Simulation summary

displacement of H2O from neutral [InCl3(H2O)3] by Cl⁻ in water to give the [InCl4(H2O)2]⁻ anion by r2SCAN-D4/SMD//B3LYP-D4 with no outer waters (remark: the same calculation in ωB97M-V/SMD missed its lab check; the method's mean absolute error on like measurements is 8.8 log units) => binding constant expressed as log10 K at 25 °C 8.3
aqueous-phase conversion of [Ga(H2O)6]³⁺ to [GaI(H2O)5]²⁺ by coordination of I⁻ and loss of H2O by r2SCAN-D4/SMD//B3LYP-D4 with no outer waters (remark: the same calculation in ωB97M-V/SMD missed its lab check; the method's mean absolute error on like measurements is 8.8 log units) => binding constant expressed as log10 K at 25 °C 4.7